Computed values

We ran rev-vdW-DF2 on CH3N(CH3)CH2CHN(CH3)CH3 on the mixed cobalt/silicon-terminated CoSi2 (110) surface (remark: this method missed its lab check) and found that its formation energy (against CH4(g), NH3(g) and H2(g)) is 4.18 eV. When a Si atom (bonded to 2 H and 2 I, and to N of the surface) of intact adsorbed SiH2I2 on Si(100)(2×1) with 0.5 ML NH2 and 0.5 ML H paired on each dimer, with NH2 confined to one side of the row (adsorbate coverage of 0.85 per nm²) is calculated with HSE06 ΔSCF on r²SCAN+rVV10 geometries (remark: not checked against measurements; at best metastable, as a reacted form is lower), the core-level Si 2p3/2 binding-energy shift (relative to Si bonded to 2 H and 2 I in gaseous SiH2I2) is -2.47 eV.